PET-OMAD-S (machine-learned potential) gives Al₂NiZnZr₂ in C2/m ((001)-plane biaxial strain: -3%, cell clamped out of plane) an energy relative to the unstrained cell of 27.04 meV/atom and a mean in-plane stress, positive in tension of -9.294 GPa. r2SCAN gives O₉Sr₃Ti₂Zr in P4/mmm (biaxially strained by +1% in the (110) plane) an energy relative to the unstrained cell of 2.575 meV/atom and a mean in-plane stress, positive in tension of 3.445 GPa. PET-OMat-S (machine-learned potential) predicts that CoNiPdPt in Pm ((001)-plane biaxial strain: +1%, cell clamped out of plane) has an energy relative to the unstrained cell of 3.139 meV/atom and a mean in-plane stress, positive in tension of 3.717 GPa. PBE gives In3GaSbP3 in R3m (-0.5% biaxial strain in the (0001) plane) an energy relative to the unstrained cell of 0.471 meV/atom and a mean in-plane stress, positive in tension of -0.569 GPa. GFN1-xTB (tight binding) gives alpha-Sn in Fd-3m (-0.8% uniaxial strain along [001]) an energy relative to the unstrained cell of 0.239 meV/atom and a uniaxial stress, positive in tension of -0.267 GPa. PET-OMAD-S (machine-learned potential) predicts that ordered Sn₀.₂₅Si₀.₇₅ in P3m1 (sheared by +3% between the [11-20] and [0001] axes) has an energy relative to the unstrained cell of 1.914 meV/atom and a shear stress of 0.866 GPa. PET-MAD-S 1.6 (machine-learned potential) gives KGaSe2 in I-42d (+0.8% biaxial strain in the (001) plane) an energy relative to the unstrained cell of 0.727 meV/atom and a mean in-plane stress, positive in tension of 0.494 GPa. MACE-MPA-0+D3(BJ) (machine-learned potential) predicts that ordered W₀.₂₅Mo₀.₇₅S₂ in Pmm2 (biaxially strained by +3% in the (010) plane) has an energy relative to the unstrained cell of 32.17 meV/atom and a mean in-plane stress, positive in tension of 8.954 GPa.